At the r2SCAN level, the (110) surface of Ir in Fm-3m (16.3 Å slab, with a stepped cut in a cell of 2.72 × 7.69 Å, for the Ir atom 2.46 Å below the outermost atom) (remark: r2SCAN probably overstates the clean faces' magnetism) shows a Bader charge of -0.07 e and a shortest Ir-Ir interatomic distance of 2.678 Å.
According to r2SCAN, CdTe (100) in F-43m (19.7 Å slab with stepped termination, surface cell a = 6.55 Å, b = 6.55 Å, outermost Cd site) (remark: the clean faces are a reconstruction, which may need heat to form; may depend on the slab's thickness) has a Bader charge of 0.48 e and a shortest Cd-Te interatomic distance of 2.636 Å.